## LiLa3Ag4 [Im-3m]
PET-OMAD-S (machine-learned potential) results
remark: doubtful: the cell and its end members may not have kept one structure
enthalpy of mixing ΔH_mix from the Pm-3m end members LiAg and LaAg: 58.84 meV/atom

## tetragonal LiLaAg2 [P4/mmm, no. 123]
LAK results
remark: doubtful: it includes the strain energy of another functional's geometry
enthalpy of mixing ΔH_mix from the Pm-3m end members LiAg and LaAg: 118.9 meV/atom